DFT results

Cl at an interstitial site in Al₂Pt (Fm-3m, cubic) (Cl takes a site of Pt and pushes that atom out, under 1 bar of Cl2, if no compound forms) was studied in DFT (r2SCAN) (remark: not checked against measurements; the lowest interstitial has a host atom off its site, which may take a high barrier to reach; in the undisturbed crystal it would dissolve less, bind to vacancies much more strongly and perhaps move faster), where its log10 of the chlorine solubility (atoms per host atom) at 100 °C equals -9.1, its log10 of the chlorine solubility (atoms per host atom) at 400 °C equals -6.6 and its log10 of the chlorine solubility (atoms per host atom) at 800 °C equals -5.3.
Within DFT (r2SCAN), interstitial Cl in Ti2AlN (P63/mmc) (under 1 bar of Cl2, if no compound forms) (remark: not checked against measurements) is found to have a log10 of the chlorine solubility (atoms per host atom) at 100 °C of -32.0, a log10 of the chlorine solubility (atoms per host atom) at 400 °C of -20.1 and a log10 of the chlorine solubility (atoms per host atom) at 800 °C of -14.6.
Within r2SCAN+rVV10 on rescaled r2SCAN geometries, interstitial Cl in Ta2C (P-3m1) (Cl takes a site of C and pushes that atom out, under 1 bar each of HCl and H2, if no compound forms) (remark: not checked against measurements; the lowest interstitial has a host atom off its site, which may take a high barrier to reach; in the undisturbed crystal it would dissolve less, bind to vacancies more strongly and perhaps move faster) is found to have a log10 of the chlorine solubility (atoms per host atom) at 100 °C of -78.7, a log10 of the chlorine solubility (atoms per host atom) at 400 °C of -45.8 and a log10 of the chlorine solubility (atoms per host atom) at 800 °C of -30.4.
Within RPBE on rescaled r2SCAN geometries, interstitial Cl in TaSi2 (P6222) (under 1 bar of Cl2, if no compound forms) (remark: not checked against measurements) is found to have a log10 of the chlorine solubility (atoms per host atom) at 100 °C of -95.3, a log10 of the chlorine solubility (atoms per host atom) at 400 °C of -54.8 and a log10 of the chlorine solubility (atoms per host atom) at 800 °C of -36.0.